Computed values

La2CoTiO6 (Fm-3m); HSE06; total magnetic moment per atom 0.10 Bohr magnetons per atom
MgNiO2 (R-3m); LDA+U; total magnetic moment per atom 0.50 Bohr magnetons per atom